Computed values

MgHgZnS3 (space group P3m1), Ag substituting for Hg (site 2 of 2), 1 in 6 by r2SCAN0 => theoretical HOMO-LUMO gap 0.000 eV
CrPtNi3 (010) (space group C2/m), 3.6 Å film by PBEsol => density of states within about 0.2 eV of the Fermi energy 1.765 states/eV per atom
HfCo2NiSi5 (space group P3m1), neutral N interstitial, 36-atom cell by optB86b-vdW => density of states within about 0.4 eV of the Fermi energy 0.393 states/eV per atom
LaYZn2In2 (space group P-3m1) by PBEsol => density of states within about 0.2 eV of the Fermi energy 0.619 states/eV per atom, G_VRH 44.57 GPa, polycrystalline Young's modulus (Hill) 109.5 GPa, elastic stiffness constant C11 141.8 GPa, elastic stiffness constant C12 43.27 GPa, elastic stiffness constant C13 42.96 GPa
Ge9Si7 (space group Pmm2), neutral missing Ge atom (site 6 of 9), 32-atom cell, Ge-rich by PBEsol (remark: doubtful: a label or description may not fit the structure that was computed) => ΔE_f 2.48 eV
La2NiZn3 (space group Pmm2), Ga substituting for Zn (next to 1 Ni and 2 Zn), 1 in 12 by r2SCAN => substitutional energy -0.59 eV
Hf4C2SbAs (space group P-6m2), (11-20) surface, 6.7 Å film by HSE06 (remark: doubtful: it includes the strain energy of another functional's geometry) => surface formation energy 2.06 J/m^2
InAl3PAs3 (space group Pmm2), substitutional Zn on the Al site (site 3 of 3), 1 in 12 by r2SCAN => lattice parameter a 4.052 Å, b lattice parameter 4.019 Å, c-axis length 11.54 Å, average distance from the impurity site to the 4 nearest atoms 2.422 Å, relative variation of the volume per atom -0.155 %
Li4UO5 (space group I4/m), substitutional H on the O site (next to 5 Li and 1 U), 1 in 20 by HSE06 => theoretical HOMO-LUMO gap 1.706 eV, net magnetic moment of the simulation cell (spin only) 1 μ_B, highest spin magnetic moment among all atomic sites 0.808 μ_B
chalcopyrite AgGaS2 (space group I-42d), N substituting for S, 1 in 16 by PBEsol => lattice parameter a 5.594 Å, c-axis length 10.36 Å, average distance from the impurity site to the 4 nearest atoms 2.030 Å, relative variation of the volume per atom -3.266 %
IrAl3 (space group P63/mmc), substitutional In on the Ir site, 12.5% In by r2SCAN => lattice parameter a 4.457 Å, c-axis length 7.777 Å, average distance from the impurity site to the 11 nearest atoms 2.873 Å, relative variation of the volume per atom 3.556 %
Cu2CdGeTe4 (space group I-42m), substitutional Mo on the Cd site, 1 in 5 by r2SCAN (remark: doubtful) => substitutional energy 2.39 eV
Mg3Y3Ir2Au (space group P-62m) by PET-MAD-S 1.6 (machine-learned potential) => bulk elastic modulus 87 GPa
Ga4Al3P4As3 (space group Imm2), neutral missing P atom (site 1 of 4), 28-atom cell, from the pure elements by PBEsol => ΔE_f 3.89 eV
AgCdInSe3 (space group Cm), substitutional Na on the Cd site, 1 in 6 by r2SCAN+SOC (remark: doubtful: it includes the strain energy of another functional's geometry) => substitutional energy -0.15 eV
LaRhSn3 (space group I4mm) by HISS+SOC => theoretical band gap E_g 0.00 eV
TiCo2Si (space group Fm-3m), (110) surface, 4.0 Å film by PET-OMat-S (machine-learned potential) => surface formation energy 1.77 J/m^2
ZrP2S6 (space group P42/m), substitutional Pb on the P site, 1 in 8 by BLYP (remark: doubtful: it includes the strain energy of another functional's geometry) => substitutional energy 1.95 eV
Nb6WRh (100) (space group I4/mmm), 9.1 Å film by rev-vdW-DF2 (remark: doubtful: it includes the strain energy of another functional's geometry) => surface formation energy 2.64 J/m^2
Hf2Ir2Co2ZnIn (space group P-4m2) by PBEsol (remark: doubtful) => energy relative to the composition-weighted average of HfIrCoIn and HfIrCoZn in their F-43m forms 8.523 meV per atom
MoSi2-type Au2Al (100), 11.7 Å film by LDA => theoretical band gap E_g 0.00 eV; vs experiment: bulk Au2Al (phase not stated): band gap = 0 eV (metallic, no gap)
Ca5Ag2Cd (space group Fmmm) by optB88-vdW => density of states within about 0.4 eV of the Fermi energy 0.730 states/eV per atom
La2Pd4GaAl3 (space group C222), substitutional K on the La site, 1 in 6 by r2SCAN => lattice parameter a 6.315 Å, b lattice parameter 6.274 Å, c-axis length 9.976 Å, average distance from the impurity site to the 18 nearest atoms 3.420 Å, relative variation of the volume per atom 0.366 %
In5PAs4 (010) (space group Imm2), 10.7 Å film by mBEEF => VBM depth below vacuum 5.29 eV